## SiH₄* dissociation to SiH₃* + H* on F/Mo(110) with 7.1 F atoms/nm², cell cross-section 1.12 nm^2
rev-vdW-DF2 results
remark: this method missed its lab check on clean surfaces' barriers; the layer rearranges into a higher form than its reference, and a lower one may exist; an adsorbed state may be short-lived; it may split as it lands
reaction barrier measured from the adsorbed reactant: 0.02 eV

## dissociation of adsorbed HCOO into adsorbed HCO and O on Ru(101̄1)
optB88-vdW//rev-vdW-DF2 results
remark: the same calculation in rev-vdW-DF2 missed its lab check
reaction barrier measured from the adsorbed reactant: 0.83 eV